1. N dangling bond bonded to two Si, close to the interface of Si₃N₄ on polar Al₀.₂₅Ga₀.₇₅N faces, 4.6 Å into the amorphous Si3N4 from interface 2, the N face, (000-1), of Al0.25Ga0.75N against Si3N4: DFT-HSE06 (remark: one site in one model; shallow levels aren't counted; the defect moves or rebonds away from this site) equilibrium charge state with EF = E_VBM of Al₀.₂₅Ga₀.₇₅N 1 e, charge state with the lowest formation energy for EF at the CBM of Al₀.₂₅Ga₀.₇₅N -1 e
2. O vacancy in the near-interface region of SiO₂ on polar-face Al₀.₂₅Ga₀.₇₅N, 1.0 Å into the amorphous SiO2 from interface 1, the metal face, (0001), of Al0.25Ga0.75N against SiO2, at a site bonded to 1 Al + 1 Si: TASK (remark: one site in one model; shallow levels aren't counted; includes a wider rearrangement of the stack) equilibrium charge state with EF = E_VBM of Al₀.₂₅Ga₀.₇₅N 2 e, charge state with the lowest formation energy for EF at the CBM of Al₀.₂₅Ga₀.₇₅N 0.00 e